According to PBEsol, a single Pd adatom on Si(100)-(2×1), with one H on each dimer atom (remark: the same calculation in r2SCAN+rVV10 missed its lab check on barriers; the adatom is metastable, as it's lower once it enters or rearranges the surface) has a lowest-barrier direction's hop activation energy of 0.540 eV and a hopping diffusion barrier along the second easiest direction of 0.616 eV.
At the r2SCAN+rVV10 level, a single Au adatom on Cu(110) under 1.5% of biaxial tension (remark: not checked against measurements) shows a lowest-barrier direction's hop activation energy of 0.396 eV, a hopping diffusion barrier along the second easiest direction of 1.190 eV and an adatom–surface atom exchange barrier, Eex of 0.395 eV.